{"compound": "Be2Nd2SiO7", "space_group": "P-421m", "system": "T = 600 K", "method": "r2SCAN", "lattice component of thermal conductivity (κl) [W/mK]": 4.4, "isotopically pure lattice thermal conductivity [W/mK]": 4.4, "phonon thermal conductivity κph in grains of size 100 nm [W/mK]": 3.2, "lattice thermal diffusivity αL [mm²/s]": 1.4, "ρc_v [MJ/(m³ K)]": 3.22, "heat-capacity-weighted anharmonic linewidth-to-frequency ratio in percent": 3.6}
{"compound": "LaGeS3", "space_group": "P21/c", "system": "T = 300 K", "method": "r2SCAN", "κL ∥ a (within one 100 nm grain) [W/mK]": 0.96, "b-axis lattice thermal conductivity of a single 100 nm grain [W/mK]": 1.1, "lattice thermal conductivity κL of an individual 100 nm crystallite along the c axis [W/mK]": 0.98}
{"compound": "δ-aluminum hydroxide", "method": "r2SCAN", "low-frequency dielectric constant": 6.5, "experimental value": "Al(OH)3 (alpha trihydrate, P21/c): static permittivity 8.7 (immersion method)"}
{"compound": "FeB-type zirconium monogermanide", "method": "r2SCAN", "remark": "without LO-TO splitting", "highest-frequency Γ mode without LO–TO splitting [cm⁻¹]": 255}
{"compound": "MgBa2As2", "space_group": "Ibam", "method": "r²SCAN and r²SCAN+rVV10", "low-frequency dielectric constant": 19.2}
{"compound": "BiIrZr", "space_group": "F-43m", "method": "r2SCAN", "single-axis rms displacement u_rms (Zr, 0 K) [Å]": 0.034, "single-axis rms displacement u_rms (Ir, 0 K) [Å]": 0.029, "single-axis rms displacement u_rms (Bi, 0 K) [Å]": 0.028}
{"compound": "Cu3SbS4", "space_group": "Pmn21", "method": "r2SCAN", "single-axis rms displacement u_rms (Cu, 298 K) [Å]": 0.124, "single-axis rms displacement u_rms (Sb, 298 K) [Å]": 0.091, "single-axis rms displacement u_rms (S, 298 K) [Å]": 0.100}
{"compound": "Gd3InN", "space_group": "Pm-3m", "method": "r2SCAN", "maximum phonon wavenumber [cm⁻¹]": 377, "first moment of the normalized phonon density of states [cm⁻¹]": 149, "first-moment Debye temperature [K]": 286, "largest phonon band gap [cm⁻¹]": 140, "phonon zero-point energy EZP [meV atom⁻¹]": 27.8, "specific isochoric heat capacity cv at T = 298 K [J/g·K]": 0.196}
{"compound": "Al2Se2S", "space_group": "I41md", "system": "T = 300 K", "method": "r²SCAN+rVV10", "lattice thermal conductivity (κl) along [100] [W/mK]": 4.4, "κ_lat (b axis) [W/mK]": 4.4, "lattice thermal conductivity κl in the c direction [W/mK]": 3.9}
{"compound": "Na2ZnPO5H", "space_group": "P21/c", "method": "r2SCAN", "maximum phonon wavenumber [cm⁻¹]": 3451, "highest zone-centre LO frequency [cm⁻¹]": 3451, "first moment of the normalized phonon density of states [cm⁻¹]": 529, "first-moment Debye temperature [K]": 1016, "largest phonon band gap [cm⁻¹]": 2235, "phonon zero-point energy EZP [meV atom⁻¹]": 98.5}
{"compound": "silver thioarsenate", "space_group": "P-43n", "system": "electrons", "method": "r²SCAN + SOC", "remark": "The undoped crystal's own electrons and holes change the coefficient by 10 μV/K or more up to 10¹⁸ per cm³ at 900 K, and the second set's often at heavier doping and lower temperature too. Those values hang on the gap, and on giving electrons and holes the same relaxation time. r2SCAN usually makes a gap too narrow. HSE06 gives these bands a gap of 1.38 eV", "Seebeck coefficient (1e+18 cm⁻³ doping, 600 K) [μV K⁻¹]": -396, "Seebeck coefficient (1e+19 cm⁻³ doping, 600 K) [μV K⁻¹]": -211, "Seebeck coefficient (1e+20 cm⁻³ doping, 600 K) [μV K⁻¹]": -85}
{"compound": "Hf3O3N2", "space_group": "Cm", "method": "r2SCAN", "peak electromechanical coupling k² of the shear thickness mode [%]": 0.5, "highest transverse thin-film piezoelectric coefficient e31,f [C/m²]": 0.31, "largest piezoelectric energy harvesting (PEH) figure of merit [GPa]": 0.56}
{"compound": "Sc2CaBaF10", "space_group": "I4/mmm", "system": "T = 300 K", "method": "r2SCAN", "third-order force as a percentage of the second-order force for classical thermal displacements": 16, "Γ_4ph as a percentage of Γ_total for heat-carrying phonons": 10, "percentage of lattice thermal conductivity from wave-like tunnelling": 31}
{"compound": "Y6SeO12", "space_group": "R-3", "method": "r2SCAN", "mean atomic volume [Å³/atom]": 13.2}
{"compound": "RhBiTeO6", "space_group": "P-31c", "system": "electrons", "method": "r²SCAN + SOC", "remark": "The undoped crystal's own electrons and holes change the coefficient by 10 μV/K or more up to 10¹⁸ per cm³ at 900 K, and the second set's often at heavier doping and lower temperature too. Those values hang on the gap, and on giving electrons and holes the same relaxation time. r2SCAN usually makes a gap too narrow. HSE06 gives these bands a gap of 2.36 eV", "Seebeck coefficient (1e+18 cm⁻³ doping, 300 K) [μV K⁻¹]": -580, "Seebeck coefficient (1e+19 cm⁻³ doping, 300 K) [μV K⁻¹]": -383, "Seebeck coefficient (1e+20 cm⁻³ doping, 300 K) [μV K⁻¹]": -196, "Seebeck coefficient (1e+21 cm⁻³ doping, 300 K) [μV K⁻¹]": -63}
{"compound": "Ba6SrZrB6O18", "space_group": "R-3", "method": "r2SCAN", "Fröhlich α (electrons)": 8.40, "average longitudinal optical (LO) phonon energy [meV]": 50}